PBEsol gives MgZn7O8 [Cm] (-1.6% biaxial strain in the (100) plane) a mh* (harmonic average over directions) of 0.580 m₀, an elastic strain energy of 3.378 meV/atom and an average in-plane normal stress (+ tensile, − compressive) of -2.731 GPa.
r²SCAN gives LaFe2Si [P63/mmc] a mean atomic volume of 18.8 Å3/atom.